{"formula": "La4N3H3 (100)", "sg": "P2/m, no. 10", "case": "18.0 Å thick", "xc": "DFT-PBE", "remark": "doubtful: it includes the strain energy of another functional's geometry", "specific surface energy [J/m2]": 0.7}